First-principles data

[BEEF-vdW] Pt5Ni (Cmmm): volume = 15.2 Å³/atom
[SevenNet-0 (machine-learned potential)] rhombohedral HfGa2MgO6 (No. 146): GH = 65.20 GPa, Young's modulus E in the Hill approximation = 172.2 GPa, elastic stiffness constant C11 = 278.1 GPa, elastic stiffness constant C12 = 138.6 GPa, elastic stiffness constant C13 = 95.19 GPa, elastic stiffness constant C33 = 237.6 GPa
[r2SCAN] Ba2GaNbO6 (P4/mmm), -2.4% uniaxial strain along [100] (remark: doubtful): effective mass of electrons = 0.45 m₀
[EAM (force field)] TaCo2Al5 (I4/mmm), at 3 GPa (remark: doubtful: it relaxed to a cell whose proportions differ from the given one's by over 8%): volume = 14.8 Å³/atom